Calculations on a (11-20)-oriented surface of Mg2Cd2S3Te in P3m1 (10.5 Å thick film) with HSE yield an EA of 3.44 eV.